DFT results

When cubic PbTiO3 (Pm-3m) (started as Pm-3m) is calculated with MACE-MPA-0+D3(BJ) (machine-learned potential), the energy relative to the P4mm structure is 17.70 meV/atom.
We ran DFT-LDA on cubic perovskite BaTiO3 (remark: doubtful: it includes the strain energy of another functional's geometry) and found that its energy relative to the P4mm structure is -0.11 meV/atom.
We ran MS2 on orthorhombic KNbO3 and found that its energy relative to the P4mm structure is -1.36 meV/atom.